Relaxed structures from a DFT study of interstitial C near the interface of nitrided SiO2 on the polar faces of 4H-SiC

They can include metastable forms and reference structures, such as a clean host or a free molecule. Learned potentials proposed many of the starting structures, and made any amorphous part.

A periodic cell (C84H3N13O62Si122, charge -2), relaxed in r2SCAN:
284
Lattice="11.0972 0 0 -0.4268 11.089 0 -0.4669 -0.38 26.8402" pbc="T T T"
C 7.934 0.695 0.653
C 2.005 2.061 0.731
C 3.266 7.288 0.712
C 0.184 7.941 0.692
C 10.099 2.94 0.804
C 6.316 6.517 0.774
N 4.976 1.383 0.943
C 1.191 5.054 0.871
N 8.338 8.791 0.921
N 5.378 9.559 0.883
N 10.528 10.978 0.936
N 7.068 3.602 0.991
N 4.17 4.286 0.988
N 9.224 5.827 1.019
N 2.43 10.251 0.956
Si 9.695 1.138 1.316
Si 5.004 7.855 1.297
Si 1.969 8.552 1.341
Si 10.021 9.295 1.28
Si 7.068 10.02 1.298
Si 1.55 0.322 1.38
Si 6.66 1.888 1.399
Si 3.734 2.588 1.379
Si 0.73 3.332 1.431
Si 8.757 4.126 1.445
Si 5.823 4.774 1.449
Si 2.919 5.515 1.436
Si 8.027 7.083 1.422
Si 4.126 10.76 1.382
Si -0.184 6.245 1.478
C 9.67 1.13 3.236
C 4.977 7.772 3.216
C 1.977 8.495 3.241
C 10.109 9.233 3.213
C 7.108 10.022 3.221
C 1.566 0.38 3.268
C 6.685 1.863 3.283
C 3.696 2.592 3.276
C 0.726 3.33 3.303
C 8.813 4.083 3.314
C 5.836 4.829 3.316
C 2.862 5.562 3.306
C -0.138 6.285 3.331
C 7.959 7.05 3.296
C 4.127 10.733 3.27
Si 6.261 0.14 3.888
Si 3.273 0.868 3.903
Si 0.285 1.597 3.897
Si 8.392 2.349 3.896
Si 5.411 3.091 3.917
Si 2.435 3.825 3.92
Si 10.529 4.558 3.923
Si 7.542 5.323 3.929
Si 4.567 6.061 3.913
Si 1.572 6.786 3.91
Si 9.672 7.54 3.91
Si 6.69 8.293 3.879
Si 3.694 9.007 3.87
Si 0.703 9.737 3.874
Si 8.828 10.479 3.857
C 6.271 0.131 5.798
C 3.287 0.869 5.802
C 0.298 1.603 5.793
C 8.41 2.344 5.798
C 5.424 3.091 5.808
C 2.442 3.83 5.808
C 10.544 4.562 5.811
C 7.552 5.317 5.816
C 4.573 6.059 5.805
C 1.582 6.785 5.807
C 9.683 7.531 5.803
C 6.689 8.274 5.787
C 3.707 8.998 5.785
C 0.722 9.731 5.781
C 8.834 10.474 5.769
Si 1.577 0.366 6.404
Si 9.688 1.104 6.4
Si 6.703 1.855 6.421
Si 3.721 2.597 6.42
Si 0.732 3.329 6.413
Si 8.829 4.077 6.411
Si 5.846 4.82 6.428
Si 2.87 5.558 6.42
Si -0.134 6.298 6.413
Si 7.974 7.045 6.424
Si 4.99 7.779 6.423
Si 2.002 8.509 6.423
Si 10.112 9.254 6.416
Si 7.127 9.992 6.411
Si 4.137 10.724 6.419
C 1.582 0.362 8.291
C 9.688 1.102 8.288
C 6.704 1.86 8.316
C 3.729 2.601 8.303
C 0.734 3.334 8.3
C 8.827 4.086 8.289
C 5.846 4.82 8.321
C 2.875 5.56 8.305
C -0.134 6.305 8.296
C 7.98 7.042 8.322
C 4.991 7.776 8.32
C 2.004 8.508 8.327
C 10.118 9.257 8.316
C 7.126 9.991 8.312
C 4.137 10.724 8.322
Si -0.117 -0.108 8.942
Si 7.984 0.626 8.94
Si 4.996 1.364 8.945
Si 2.031 2.077 8.897
Si 10.094 2.836 8.876
Si 7.13 3.591 8.939
Si 1.162 5.091 8.899
Si 9.267 5.803 8.937
Si 6.272 6.546 8.949
Si 8.412 8.77 8.944
Si 4.142 4.325 8.954
Si 3.287 7.279 8.962
Si 0.292 8.02 8.955
Si 5.419 9.495 8.953
Si 2.428 10.232 8.96
C 10.09 2.838 10.729
C 7.99 0.632 10.838
C 4.995 1.366 10.842
C 2.044 2.069 10.762
C 7.14 3.598 10.836
C 1.166 5.104 10.765
C 9.273 5.802 10.841
C 6.278 6.547 10.848
C 8.418 8.78 10.844
C -0.105 -0.096 10.852
C 4.148 4.327 10.866
C 3.284 7.27 10.869
C 0.283 8.018 10.867
C 5.416 9.486 10.857
C 2.425 10.226 10.875
Si 0.734 3.334 11.17
Si 9.711 1.146 11.443
Si 6.704 1.872 11.445
Si 8.869 4.064 11.445
Si 7.995 7.048 11.444
Si 1.598 0.395 11.516
Si 3.705 2.596 11.472
Si 5.869 4.822 11.481
Si 2.846 5.541 11.497
Si -0.117 6.275 11.494
Si 4.988 7.754 11.496
Si 1.989 8.492 11.495
Si 10.126 9.28 11.484
Si 7.122 10.001 11.46
Si 4.142 10.726 11.473
C 0.744 3.321 12.898
C 9.734 1.169 13.341
C 6.691 1.883 13.316
C 8.008 7.059 13.312
C 3.697 2.609 13.384
C 8.908 4.052 13.366
C 5.912 4.832 13.398
C 2.835 5.498 13.435
C -0.123 6.247 13.448
C 4.98 7.719 13.421
C 1.978 8.479 13.384
C 10.129 9.311 13.399
C 7.124 10.007 13.351
C 4.149 10.708 13.368
C 1.606 0.414 13.511
Si 0.365 1.829 13.925
Si 8.416 2.359 13.919
Si 2.226 3.734 13.912
Si -0.368 4.379 13.913
Si 7.67 5.332 13.931
Si 3.697 8.978 13.933
Si 6.269 0.158 13.95
Si 3.349 0.887 14.016
Si 5.431 3.13 13.99
Si 9.69 7.582 13.96
Si 6.709 8.262 13.978
Si 8.821 10.552 13.95
Si 4.561 5.964 14.057
Si 1.57 6.72 14.078
Si 0.738 9.741 14.085
C 0.742 3.298 15.218
H 6.72 8.255 15.46
O 3.666 0.973 15.647
O 8.406 2.201 15.562
O 7.954 5.46 15.551
O 3.512 8.918 15.562
O 8.573 10.739 15.588
N 6.327 0.411 15.698
O 4.571 5.694 15.705
N 9.531 7.776 15.678
N 5.401 3.114 15.754
N 0.778 9.41 15.837
N 1.628 6.762 15.861
Si 7.95 0.763 16.188
Si 5.09 1.473 16.293
H 0.726 3.274 16.308
Si 2.164 8.388 16.292
Si 8.989 6.332 16.439
Si 5.037 4.507 16.732
O 10.346 5.445 16.737
Si -0.59 8.772 16.705
Si 0.615 6.244 17.191
O 6.144 5.186 17.72
O 8.217 6.812 17.749
O 0.054 7.683 17.738
O 7.971 0.896 17.764
O 3.945 3.947 17.836
O 2.665 8.263 17.809
O 9.795 9.702 17.82
O 4.97 1.539 17.912
Si 6.867 6.39 18.518
O 1.152 5.642 18.625
Si 4.011 2.586 18.727
O 5.921 7.701 18.655
O 0.257 0.696 18.833
O 2.529 1.957 18.803
O 2.033 10.364 19.109
O 6.019 10.375 19.248
Si 10.022 10.483 19.213
Si 7.635 0.396 19.252
Si 2.484 8.82 19.299
Si 1.766 0.705 19.436
Si 5.537 8.882 19.705
O 8.998 -0.271 19.769
O 7.422 5.891 19.942
Si 0.677 6.382 20.035
O 3.946 8.845 19.985
O 7.398 1.739 20.104
O 10.132 6.251 20.114
O 1.46 7.829 20.087
O 4.548 2.762 20.229
O -0.317 9.819 20.518
Si 8.792 5.543 20.738
O 8.894 3.912 20.767
O 1.658 0.787 21.054
O 6.288 8.52 21.073
Si 7.891 2.74 21.295
O 1.163 5.66 21.405
Si 5.107 2.62 21.743
O 6.51 3.432 21.817
Si 0.311 10.715 21.755
O 5.466 1.103 22.181
O 8.569 6.08 22.232
O 7.693 10.451 22.152
O 10.626 0.313 22.516
O 8.614 1.901 22.461
Si 6.674 9.247 22.458
O 3.977 3.135 22.759
O 1.267 9.931 22.797
Si 9.081 0.413 22.963
Si 1.262 5.774 23.017
O 5.348 9.819 23.173
O 7.326 8.135 23.377
Si 5.33 0.231 23.55
O 1.823 4.365 23.541
Si 7.717 6.595 23.489
O 2.306 6.923 23.457
O 6.379 5.696 23.671
O -0.133 6.087 23.748
O 3.759 0.206 23.872
Si 3.176 3.665 24.051
Si 2.048 10.373 24.162
C 8.919 -0.229 24.731
O 4.566 7.322 24.665
O 6.207 0.801 24.79
O 4.182 4.692 24.786
Si 5.281 5.873 24.836
O 8.605 6.53 24.813
Si 2.971 7.525 24.797
O 2.558 9.061 24.929
O 9.156 9.813 24.946
O 1.523 0.153 25.119
O 2.65 2.538 25.079
Si 10.085 6.022 25.115
O -0.042 2.185 25.21
O 8.259 2.282 25.317
O 9.912 4.438 25.457
Si 7.652 0.735 25.63
Si 1.418 1.662 25.699
Si 9.697 2.865 25.818
O 2.521 6.704 26.126
O -0.299 7.096 26.132
O 6.103 5.885 26.216
H 0.764 4.678 26.621

A periodic cell (C84H3N13O62Si122, charge -2), relaxed in r2SCAN:
284
Lattice="11.0972 0 0 -0.4268 11.089 0 -0.4669 -0.38 26.8402" pbc="T T T"
C 2.03 2.044 0.736
C 3.284 7.271 0.722
C 0.206 7.935 0.709
C 7.936 0.614 0.773
C 10.109 2.924 0.769
C 6.337 6.491 0.792
C 1.214 5.036 0.894
N 5.382 9.53 0.919
N 10.543 10.955 0.939
N 4.984 1.349 0.953
N 7.092 3.573 0.997
N 4.19 4.26 1.002
N 9.239 5.809 1.034
N 8.355 8.753 0.973
N 2.438 10.229 0.967
Si 9.661 1.097 1.254
Si 5.024 7.835 1.313
Si 10.032 9.278 1.295
Si 7.085 10.013 1.328
Si 1.556 0.305 1.376
Si 6.701 1.82 1.362
Si 3.759 2.559 1.388
Si 0.738 3.304 1.427
Si 8.767 4.103 1.426
Si 2.942 5.491 1.444
Si 8.041 7.061 1.446
Si 1.985 8.536 1.352
Si 4.136 10.736 1.385
Si 5.849 4.739 1.453
Si -0.17 6.23 1.478
C 9.688 1.116 3.234
C 4.988 7.746 3.237
C 10.12 9.218 3.233
C 1.575 0.362 3.275
C 6.688 1.849 3.288
C 3.707 2.573 3.29
C 0.735 3.311 3.305
C 8.826 4.06 3.312
C 5.848 4.806 3.328
C 2.877 5.544 3.318
C -0.126 6.269 3.338
C 7.972 7.022 3.324
C 1.989 8.477 3.255
C 7.113 9.974 3.268
C 4.136 10.714 3.283
Si 6.277 0.122 3.895
Si 3.282 0.85 3.908
Si 0.282 1.581 3.892
Si 8.4 2.321 3.893
Si 5.425 3.068 3.922
Si 2.442 3.806 3.921
Si 10.537 4.537 3.925
Si 7.554 5.295 3.935
Si 4.579 6.039 3.922
Si 1.584 6.767 3.918
Si 9.681 7.522 3.92
Si 6.696 8.266 3.903
Si 3.708 8.986 3.881
Si 0.712 9.722 3.881
Si 8.828 10.471 3.857
C 6.269 0.119 5.812
C 3.286 0.856 5.811
C 0.299 1.59 5.8
C 8.407 2.331 5.805
C 5.421 3.079 5.82
C 2.439 3.817 5.815
C 10.543 4.549 5.817
C 7.552 5.298 5.827
C 4.573 6.042 5.818
C 1.583 6.772 5.818
C 9.683 7.517 5.816
C 6.687 8.25 5.814
C 3.708 8.984 5.799
C 0.724 9.718 5.793
C 8.834 10.461 5.78
Si 1.577 0.355 6.406
Si 9.686 1.092 6.4
Si 6.702 1.843 6.423
Si 3.721 2.585 6.422
Si 0.73 3.316 6.415
Si 8.828 4.061 6.414
Si 5.846 4.804 6.434
Si 2.87 5.544 6.424
Si -0.133 6.284 6.417
Si 7.974 7.025 6.432
Si 4.989 7.762 6.435
Si 2.003 8.496 6.429
Si 10.112 9.241 6.418
Si 7.125 9.978 6.414
Si 4.138 10.712 6.423
C 1.582 0.352 8.297
C 9.688 1.092 8.291
C 6.703 1.85 8.325
C 3.727 2.591 8.31
C 0.734 3.325 8.307
C 8.827 4.075 8.297
C 5.845 4.81 8.332
C 2.874 5.548 8.313
C -0.134 6.294 8.304
C 7.98 7.029 8.333
C 4.987 7.763 8.334
C 2.003 8.497 8.338
C 10.118 9.246 8.323
C 7.124 9.98 8.32
C 4.135 10.713 8.33
Si -0.119 -0.118 8.94
Si 7.983 0.616 8.94
Si 4.994 1.354 8.947
Si 2.03 2.067 8.899
Si 10.092 2.826 8.876
Si 7.129 3.581 8.943
Si 1.161 5.082 8.902
Si 9.267 5.792 8.941
Si 8.41 8.759 8.947
Si 4.141 4.315 8.959
Si 6.27 6.535 8.956
Si 3.284 7.266 8.969
Si 0.29 8.008 8.959
Si 5.417 9.483 8.956
Si 2.427 10.222 8.963
C 10.088 2.83 10.73
C 7.987 0.626 10.842
C 4.989 1.359 10.848
C 2.043 2.061 10.767
C 7.138 3.592 10.843
C 1.165 5.099 10.771
C 9.273 5.796 10.849
C 8.414 8.772 10.847
C -0.108 -0.105 10.85
C 4.146 4.321 10.875
C 6.275 6.539 10.858
C 3.278 7.262 10.882
C 0.28 8.009 10.874
C 5.412 9.477 10.862
C 2.422 10.22 10.881
Si 0.732 3.328 11.167
Si 9.71 1.137 11.437
Si 6.698 1.866 11.445
Si 8.866 4.06 11.443
Si 7.991 7.042 11.448
Si 1.59 0.388 11.511
Si 3.704 2.593 11.476
Si 5.866 4.816 11.49
Si 2.844 5.534 11.507
Si -0.12 6.27 11.501
Si 4.986 7.746 11.505
Si 1.984 8.487 11.501
Si 10.12 9.273 11.48
Si 7.118 9.993 11.46
Si 4.138 10.719 11.472
C 0.737 3.326 12.895
C 9.729 1.168 13.333
C 6.683 1.882 13.314
C 8.001 7.057 13.317
C 7.111 10.006 13.349
C 3.691 2.608 13.39
C 8.904 4.052 13.363
C 5.907 4.83 13.408
C 4.97 7.721 13.432
C 1.969 8.482 13.389
C 10.118 9.309 13.391
C 4.136 10.708 13.366
C 1.594 0.415 13.508
C 2.827 5.5 13.453
C -0.126 6.25 13.463
Si 6.255 0.158 13.949
Si 0.357 1.834 13.914
Si 8.41 2.359 13.909
Si 2.214 3.732 13.912
Si -0.374 4.38 13.916
Si 7.667 5.33 13.937
Si 3.685 8.981 13.944
Si 8.81 10.549 13.936
Si 3.337 0.885 14.022
Si 5.427 3.128 14.002
Si 9.68 7.585 13.97
Si 6.702 8.263 13.984
Si 4.557 5.963 14.072
Si 1.568 6.731 14.104
Si 0.72 9.744 14.08
C 0.729 3.295 15.217
O 8.401 2.202 15.545
H 6.716 8.26 15.465
O 3.648 0.97 15.648
O 7.962 5.455 15.553
O 3.489 8.944 15.57
O 8.569 10.735 15.569
N 6.307 0.415 15.692
O 4.572 5.691 15.717
N 9.511 7.791 15.682
N 5.389 3.111 15.767
N 0.738 9.44 15.829
N 1.632 6.803 15.885
Si 7.94 0.761 16.159
Si 5.067 1.472 16.308
H 0.71 3.269 16.306
Si 2.132 8.449 16.31
Si 8.985 6.339 16.445
O 10.353 5.463 16.735
Si -0.622 8.801 16.716
Si 5.033 4.506 16.753
Si 0.608 6.277 17.206
O 7.978 0.894 17.72
O 6.144 5.182 17.74
O 8.203 6.814 17.747
O 0.028 7.708 17.737
O 3.931 3.951 17.844
O 2.584 8.448 17.837
O 9.779 9.724 17.843
O 4.909 1.535 17.921
Si 6.838 6.426 18.514
O 1.159 5.693 18.635
O 5.865 7.719 18.582
O 0.242 0.714 18.826
Si 3.992 2.605 18.766
O 2.496 2.021 18.914
Si 7.58 0.398 19.191
O 5.972 10.377 19.151
Si 9.986 10.525 19.237
O 2.039 10.47 19.343
Si 2.45 8.909 19.369
Si 1.692 0.794 19.556
O 8.945 -0.23 19.742
Si 5.511 8.894 19.657
O 7.272 1.769 19.963
O 7.389 6.042 19.974
Si 0.673 6.43 20.047
O 3.933 8.838 19.994
O 10.128 6.315 20.106
O 1.416 7.893 20.104
O 4.577 2.815 20.242
O 8.835 3.958 20.434
O -0.388 9.901 20.582
Si 8.781 5.567 20.666
O 6.312 8.551 20.989
Si 7.927 2.767 21.073
O 1.419 0.948 21.151
O 1.186 5.696 21.394
Si 5.179 2.603 21.738
O 6.603 3.389 21.799
Si 0.222 10.767 21.86
O 8.892 1.919 22.019
O 5.479 1.054 22.1
O 7.689 10.475 22.09
O 8.617 5.862 22.233
Si 6.726 9.23 22.394
O 10.553 0.118 22.816
O 4.093 3.129 22.797
O 1.348 10.018 22.762
Si 8.973 0.533 22.902
Si 1.336 5.788 23.006
O 5.39 9.76 23.128
O 7.469 8.065 23.174
Si 7.778 6.525 23.436
O 2.409 6.91 23.447
Si 5.44 0.202 23.501
O 1.896 4.362 23.492
O 6.402 5.705 23.673
O -0.045 6.152 23.743
O 3.884 0.202 23.921
Si 3.243 3.676 24.052
Si 2.136 10.404 24.145
O 6.414 0.82 24.628
O 4.626 7.346 24.722
O 4.211 4.726 24.803
O 8.661 6.506 24.766
Si 3.025 7.534 24.805
Si 5.33 5.888 24.857
O 2.579 9.061 24.902
Si 8.064 0.817 25.023
O 1.601 0.176 25.104
O 8.376 2.509 25.105
O 2.713 2.562 25.092
Si 10.16 6.074 25.101
O 0.038 2.226 25.209
C 8.142 10.102 25.154
O 9.046 9.37 25.347
O 10.078 4.512 25.506
Si 1.48 1.677 25.699
Si 9.775 2.936 25.784
O 2.545 6.716 26.13
O -0.264 7.146 26.137
O 6.155 5.872 26.236
H 0.789 4.671 26.645

A periodic cell (C84H3N13O62Si122, charge -1, net moment 1 μB), relaxed in r2SCAN:
284
Lattice="11.0972 0 0 -0.4268 11.089 0 -0.4669 -0.38 26.8402" pbc="T T T"
C 7.938 0.697 0.65
C 2.011 2.062 0.727
C 3.266 7.289 0.707
C 0.185 7.944 0.681
C 10.103 2.936 0.801
C 6.317 6.515 0.77
N 4.981 1.379 0.949
C 1.192 5.056 0.873
N 8.338 8.786 0.918
N 5.381 9.563 0.89
N 10.532 10.984 0.938
N 7.072 3.603 0.995
N 4.173 4.284 0.989
N 9.225 5.826 1.022
N 2.43 10.252 0.958
Si 9.7 1.133 1.317
Si 5.007 7.854 1.294
Si 1.969 8.553 1.334
Si 10.02 9.299 1.257
Si 7.077 10.015 1.29
Si 1.553 0.328 1.373
Si 6.66 1.893 1.387
Si 3.737 2.588 1.375
Si 0.736 3.329 1.426
Si 8.758 4.13 1.435
Si 5.824 4.774 1.446
Si 2.922 5.514 1.433
Si 8.026 7.081 1.417
Si 4.12 10.759 1.375
Si -0.182 6.25 1.469
C 9.67 1.133 3.235
C 4.977 7.771 3.214
C 1.977 8.496 3.237
C 10.109 9.236 3.205
C 7.109 10.021 3.218
C 1.566 0.38 3.267
C 6.685 1.862 3.278
C 3.696 2.592 3.276
C 0.728 3.331 3.3
C 8.815 4.085 3.31
C 5.838 4.828 3.317
C 2.864 5.563 3.304
C -0.137 6.286 3.325
C 7.961 7.052 3.296
C 4.126 10.733 3.267
Si 8.826 10.482 3.85
Si 6.261 0.14 3.893
Si 3.272 0.869 3.902
Si 0.284 1.602 3.893
Si 8.392 2.35 3.9
Si 5.409 3.091 3.916
Si 2.435 3.827 3.918
Si 10.531 4.558 3.924
Si 7.542 5.325 3.928
Si 4.567 6.062 3.912
Si 1.573 6.786 3.91
Si 9.675 7.541 3.905
Si 6.685 8.294 3.875
Si 3.694 9.005 3.87
Si 0.702 9.737 3.871
C 6.265 0.136 5.798
C 3.281 0.872 5.8
C 0.292 1.606 5.79
C 8.402 2.349 5.798
C 5.419 3.094 5.806
C 2.436 3.833 5.806
C 10.539 4.567 5.81
C 7.547 5.321 5.814
C 4.569 6.062 5.803
C 1.577 6.789 5.805
C 9.678 7.535 5.799
C 6.684 8.278 5.786
C 3.7 9.002 5.783
C 0.716 9.734 5.779
C 8.828 10.477 5.765
Si 1.572 0.368 6.401
Si 9.681 1.107 6.398
Si 6.697 1.859 6.422
Si 3.716 2.599 6.418
Si 0.726 3.333 6.412
Si 8.824 4.081 6.41
Si 5.842 4.823 6.426
Si 2.865 5.561 6.418
Si -0.138 6.302 6.411
Si 7.97 7.047 6.421
Si 4.984 7.782 6.422
Si 1.997 8.512 6.422
Si 10.108 9.256 6.412
Si 7.12 9.996 6.41
Si 4.132 10.727 6.418
C 1.58 0.363 8.287
C 9.686 1.103 8.283
C 6.701 1.861 8.316
C 3.727 2.602 8.3
C 0.731 3.335 8.297
C 8.823 4.087 8.287
C 5.843 4.821 8.318
C 2.873 5.561 8.301
C -0.137 6.307 8.293
C 7.977 7.044 8.318
C 4.987 7.777 8.318
C 2.001 8.51 8.326
C 10.115 9.258 8.312
C 7.123 9.993 8.31
C 4.134 10.725 8.319
Si -0.119 -0.107 8.938
Si 7.983 0.628 8.938
Si 4.993 1.365 8.944
Si 2.03 2.077 8.893
Si 10.09 2.837 8.872
Si 7.127 3.592 8.939
Si 1.159 5.093 8.894
Si 9.264 5.804 8.935
Si 6.269 6.547 8.947
Si 8.41 8.771 8.943
Si 4.14 4.326 8.951
Si 3.284 7.278 8.959
Si 0.288 8.02 8.954
Si 5.417 9.494 8.95
Si 2.426 10.234 8.959
C 10.087 2.836 10.723
C -0.106 -0.098 10.847
C 7.99 0.633 10.837
C 4.993 1.365 10.842
C 2.045 2.066 10.758
C 7.139 3.597 10.835
C 1.165 5.104 10.758
C 9.272 5.801 10.838
C 6.277 6.545 10.844
C 8.418 8.779 10.841
C 4.148 4.327 10.862
C 3.281 7.269 10.868
C 0.281 8.016 10.866
C 5.416 9.484 10.854
C 2.425 10.227 10.875
Si 0.733 3.333 11.16
Si 9.712 1.143 11.441
Si 6.702 1.872 11.445
Si 8.867 4.065 11.442
Si 7.992 7.048 11.443
Si 1.593 0.393 11.512
Si 3.706 2.599 11.469
Si 5.867 4.823 11.482
Si 2.847 5.538 11.493
Si -0.121 6.274 11.491
Si 4.989 7.751 11.496
Si 1.987 8.493 11.493
Si 10.123 9.28 11.483
Si 7.123 9.999 11.46
Si 4.142 10.725 11.471
C 0.74 3.326 12.886
C 9.733 1.171 13.338
C 6.69 1.885 13.314
C 8.006 7.06 13.309
C 7.12 10.008 13.348
C 3.695 2.611 13.381
C 8.906 4.052 13.362
C 5.911 4.834 13.396
C 2.832 5.5 13.431
C -0.126 6.249 13.444
C 4.977 7.722 13.417
C 1.977 8.479 13.378
C 10.126 9.312 13.396
C 4.145 10.711 13.364
C 1.602 0.415 13.51
Si 0.364 1.837 13.911
Si 8.413 2.36 13.926
Si 2.219 3.735 13.9
Si -0.37 4.382 13.909
Si 7.668 5.334 13.932
Si 3.693 8.98 13.934
Si 8.816 10.553 13.95
Si 6.267 0.16 13.954
Si 3.346 0.889 14.023
Si 5.431 3.132 13.993
Si 9.686 7.583 13.965
Si 6.706 8.264 13.978
Si 4.558 5.965 14.058
Si 1.568 6.722 14.082
Si 0.736 9.738 14.085
C 0.739 3.301 15.207
O 7.956 5.462 15.547
H 6.716 8.257 15.46
O 3.666 0.977 15.647
O 8.406 2.2 15.564
O 3.507 8.925 15.559
O 8.573 10.743 15.584
N 6.325 0.414 15.695
O 4.564 5.689 15.699
N 9.524 7.78 15.676
N 5.398 3.116 15.752
N 0.775 9.409 15.832
N 1.629 6.764 15.856
Si 7.948 0.763 16.197
Si 5.09 1.476 16.299
H 0.724 3.276 16.296
Si 2.163 8.391 16.297
Si 8.989 6.333 16.443
Si 5.036 4.51 16.736
O 10.351 5.445 16.718
Si -0.593 8.774 16.707
Si 0.616 6.242 17.19
O 6.146 5.192 17.711
O 0.052 7.68 17.731
O 7.96 0.894 17.769
O 3.945 3.946 17.835
O 8.222 6.809 17.753
O 2.665 8.26 17.808
O 9.799 9.708 17.816
O 4.973 1.542 17.914
Si 6.873 6.384 18.528
O 1.153 5.637 18.618
Si 4.015 2.589 18.736
O 5.933 7.696 18.673
O 0.267 0.695 18.835
O 2.537 1.956 18.813
O 2.039 10.36 19.107
Si 10.029 10.484 19.216
Si 7.637 0.392 19.265
Si 2.487 8.816 19.303
O 6.023 10.37 19.261
Si 1.774 0.701 19.444
Si 5.542 8.877 19.722
O 9.005 -0.272 19.765
O 7.433 5.863 19.94
Si 0.683 6.373 20.036
O 3.947 8.837 19.987
O 7.407 1.735 20.119
O 10.139 6.233 20.116
O 1.46 7.822 20.082
O 4.562 2.775 20.231
O -0.311 9.815 20.517
Si 8.801 5.526 20.747
O 8.91 3.898 20.798
O 1.668 0.776 21.061
O 6.279 8.516 21.096
Si 7.903 2.724 21.32
O 1.179 5.651 21.402
Si 5.116 2.624 21.747
O 6.523 3.426 21.834
Si 0.314 10.706 21.759
O 7.723 10.427 22.147
O 5.459 1.103 22.184
O 8.572 6.087 22.232
O 10.636 0.305 22.525
O 8.611 1.878 22.489
Si 6.685 9.248 22.474
O 3.983 3.143 22.759
O 1.268 9.915 22.801
Si 9.092 0.387 22.987
Si 1.273 5.769 23.013
O 5.37 9.834 23.2
O 7.315 8.127 23.398
Si 7.718 6.592 23.491
O 2.321 6.915 23.456
Si 5.327 0.241 23.557
O 1.824 4.362 23.552
O 6.383 5.687 23.675
O -0.123 6.093 23.741
O 3.755 0.198 23.875
Si 3.181 3.664 24.051
Si 2.047 10.363 24.162
O 4.574 7.319 24.688
C 8.92 -0.205 24.751
O 6.176 0.836 24.809
O 4.183 4.689 24.798
Si 5.286 5.867 24.835
O 8.608 6.519 24.816
Si 2.977 7.521 24.796
O 2.555 9.053 24.941
O 9.119 9.797 25.004
O 1.525 0.146 25.125
O 2.659 2.535 25.083
Si 10.093 6.026 25.102
O -0.039 2.191 25.215
O 8.239 2.32 25.331
O 9.931 4.445 25.47
Si 7.646 0.758 25.599
Si 1.421 1.659 25.687
Si 9.695 2.871 25.806
O 2.522 6.697 26.128
O -0.29 7.095 26.129
O 6.112 5.871 26.22
H 0.763 4.679 26.623
